According to r2SCAN, LiNbN2 (Pnma) has a largest eigenvalue of κ_lat (r2SCAN, phonon BTE, T = 300 K) of 13.73 W m-1 K-1.
According to r2SCAN, SrZn2N2 (P-3m1) has a largest eigenvalue of κ_lat (r2SCAN, phonon BTE, T = 300 K) of 8.93 W m-1 K-1.
At the r2SCAN level, PbTa2O6 (C2/c) shows a largest eigenvalue of κ_lat (r2SCAN, phonon BTE, T = 300 K) of 5.25 W m-1 K-1.
According to r2SCAN+rVV10, InSCl (Pmmn) (temperature: 300) has a largest eigenvalue of κ_lat (r2SCAN, phonon BTE, T = 300 K) of 8.71 W m-1 K-1, a κL (avg., isotopically pure, 300 K, r2SCAN-BTE) of 5.00 W m-1 K-1, a four-phonon contribution to the total scattering rate of heat-carrying phonons at 300 K (BTE, r2SCAN) of 11.0 %, a phonon MFP at 50% of cumulative κL at 300 K from the Boltzmann transport equation with r2SCAN of 37.7 nm, a κ_lat along the a axis at 300 K from the phonon Boltzmann equation in r2SCAN of 8.71 W m-1 K-1 and a r2SCAN lattice thermal conductivity κL in the b direction at 300 K from the phonon Boltzmann equation of 5.10 W m-1 K-1.
At the r2SCAN level, KAlTe2 (I4/mcm) shows a largest eigenvalue of κ_lat (r2SCAN, phonon BTE, T = 300 K) of 3.84 W m-1 K-1.
According to r2SCAN+rVV10, Ag2BeGeS4 (I-4) has a largest eigenvalue of κ_lat (r2SCAN, phonon BTE, T = 300 K) of 1.14 W m-1 K-1.
At the r2SCAN level, Ca2SiSe4 (Pnma) shows a largest eigenvalue of κ_lat (r2SCAN, phonon BTE, T = 300 K) of 3.10 W m-1 K-1.
At the r2SCAN level, chalcopyrite CuAlSe2 (I-42d) (temperature: 300) shows a largest eigenvalue of κ_lat (r2SCAN, phonon BTE, T = 300 K) of 6.12 W m-1 K-1, a κL (avg., isotopically pure, 300 K, r2SCAN-BTE) of 5.78 W m-1 K-1, a four-phonon contribution to the total scattering rate of heat-carrying phonons at 300 K (BTE, r2SCAN) of 14.4 %, a phonon MFP at 50% of cumulative κL at 300 K from the Boltzmann transport equation with r2SCAN of 151.2 nm, a κ_lat along the a axis at 300 K from the phonon Boltzmann equation in r2SCAN of 5.54 W m-1 K-1 and a r2SCAN lattice thermal conductivity κL in the b direction at 300 K from the phonon Boltzmann equation of 5.54 W m-1 K-1.
At the r2SCAN level, Al4SiC4 (Pnma) (temperature: 300) shows a largest eigenvalue of κ_lat (r2SCAN, phonon BTE, T = 300 K) of 18.74 W m-1 K-1, a κL (avg., isotopically pure, 300 K, r2SCAN-BTE) of 17.89 W m-1 K-1, a four-phonon contribution to the total scattering rate of heat-carrying phonons at 300 K (BTE, r2SCAN) of 5.0 %, a phonon MFP at 50% of cumulative κL at 300 K from the Boltzmann transport equation with r2SCAN of 62.8 nm, a κ_lat along the a axis at 300 K from the phonon Boltzmann equation in r2SCAN of 18.01 W m-1 K-1 and a r2SCAN lattice thermal conductivity κL in the b direction at 300 K from the phonon Boltzmann equation of 18.74 W m-1 K-1.
At the r2SCAN level, K2Mg3SiP4 (C222) shows a largest eigenvalue of κ_lat (r2SCAN, phonon BTE, T = 300 K) of 2.50 W m-1 K-1.
According to r2SCAN, HgZn2S3 (Cc) has a largest eigenvalue of κ_lat (r2SCAN, phonon BTE, T = 300 K) of 2.49 W m-1 K-1.
At the r2SCAN level, Ag2CdSiS4 (I-4) (temperature: 300) shows a largest eigenvalue of κ_lat (r2SCAN, phonon BTE, T = 300 K) of 0.54 W m-1 K-1, a κL (avg., isotopically pure, 300 K, r2SCAN-BTE) of 0.51 W m-1 K-1, a four-phonon contribution to the total scattering rate of heat-carrying phonons at 300 K (BTE, r2SCAN) of 36.4 %, a phonon MFP at 50% of cumulative κL at 300 K from the Boltzmann transport equation with r2SCAN of 5.8 nm, a κ_lat along the a axis at 300 K from the phonon Boltzmann equation in r2SCAN of 0.54 W m-1 K-1 and a r2SCAN lattice thermal conductivity κL in the b direction at 300 K from the phonon Boltzmann equation of 0.54 W m-1 K-1.
At the r2SCAN level, KIrSe2 (R-3m) (temperature: 300) shows a largest eigenvalue of κ_lat (r2SCAN, phonon BTE, T = 300 K) of 8.49 W m-1 K-1, a κL (avg., isotopically pure, 300 K, r2SCAN-BTE) of 6.48 W m-1 K-1, a four-phonon contribution to the total scattering rate of heat-carrying phonons at 300 K (BTE, r2SCAN) of 10.2 %, a phonon MFP at 50% of cumulative κL at 300 K from the Boltzmann transport equation with r2SCAN of 27.4 nm, a κ_lat along the a axis at 300 K from the phonon Boltzmann equation in r2SCAN of 8.49 W m-1 K-1 and a r2SCAN lattice thermal conductivity κL in the b direction at 300 K from the phonon Boltzmann equation of 8.49 W m-1 K-1.
At the r2SCAN level, MgZnO2 (Pna21) (temperature: 300) shows a largest eigenvalue of κ_lat (r2SCAN, phonon BTE, T = 300 K) of 27.99 W m-1 K-1, a κL (avg., isotopically pure, 300 K, r2SCAN-BTE) of 26.99 W m-1 K-1, a four-phonon contribution to the total scattering rate of heat-carrying phonons at 300 K (BTE, r2SCAN) of 5.6 %, a phonon MFP at 50% of cumulative κL at 300 K from the Boltzmann transport equation with r2SCAN of 159.4 nm, a κ_lat along the a axis at 300 K from the phonon Boltzmann equation in r2SCAN of 24.29 W m-1 K-1 and a r2SCAN lattice thermal conductivity κL in the b direction at 300 K from the phonon Boltzmann equation of 24.40 W m-1 K-1.
According to r2SCAN+rVV10, As2TeSe2 (C2/m) has a largest eigenvalue of κ_lat (r2SCAN, phonon BTE, T = 300 K) of 2.73 W m-1 K-1.
According to r2SCAN+rVV10, AgInSnSe4 (I-4) has a largest eigenvalue of κ_lat (r2SCAN, phonon BTE, T = 300 K) of 2.16 W m-1 K-1.
At the r2SCAN level, Ca2Ti3O8 (C2/m) shows a largest eigenvalue of κ_lat (r2SCAN, phonon BTE, T = 300 K) of 3.14 W m-1 K-1.
At the r2SCAN+rVV10 level, In7Te10 (R32) shows a largest eigenvalue of κ_lat (r2SCAN, phonon BTE, T = 300 K) of 0.68 W m-1 K-1.
At the r2SCAN level, zircon-type LuVO4 shows a largest eigenvalue of κ_lat (r2SCAN, phonon BTE, T = 300 K) of 7.77 W m-1 K-1.
According to r2SCAN, Zn2SeS (P-4m2) has a largest eigenvalue of κ_lat (r2SCAN, phonon BTE, T = 300 K) of 19.94 W m-1 K-1.
At the r2SCAN level, rhombohedral LaAlO3 (R-3c) shows a largest eigenvalue of κ_lat (r2SCAN, phonon BTE, T = 300 K) of 11.26 W m-1 K-1.
At the r2SCAN level, Gd3GaO (Pnma) (temperature: 300) (remark: without scattering by electrons or spins; metallic, and in good metals electrons carry most of the heat; the lattice part leaves out scattering by electrons, so may be too high) shows a largest eigenvalue of κ_lat (r2SCAN, phonon BTE, T = 300 K) of 2.41 W m-1 K-1, a κL (avg., isotopically pure, 300 K, r2SCAN-BTE) of 2.11 W m-1 K-1, a κ_lat along the a axis at 300 K from the phonon Boltzmann equation in r2SCAN of 2.01 W m-1 K-1, a r2SCAN lattice thermal conductivity κL in the b direction at 300 K from the phonon Boltzmann equation of 2.41 W m-1 K-1 and a c-axis phonon thermal conductivity κph at T = 300 K (Boltzmann transport equation, r²SCAN meta-GGA) of 1.87 W m-1 K-1.
At the r2SCAN level, 4H-SiC (P63mc) shows a largest eigenvalue of κ_lat (r2SCAN, phonon BTE, T = 300 K) of 429.39 W m-1 K-1.
At the r2SCAN+rVV10 level, K2ZnTe2 (Ibam) shows a largest eigenvalue of κ_lat (r2SCAN, phonon BTE, T = 300 K) of 1.63 W m-1 K-1.